Ba3SrNi2 (C2/m) | r²SCAN+rVV10 | stiffness matrix element C11: 21.2 GPa | stiffness matrix element C12: 5.7 GPa | stiffness matrix element C13: 8.7 GPa | stiffness matrix element C22: 40.2 GPa | stiffness matrix element C23: 4.3 GPa | stiffness matrix element C33: 21.0 GPa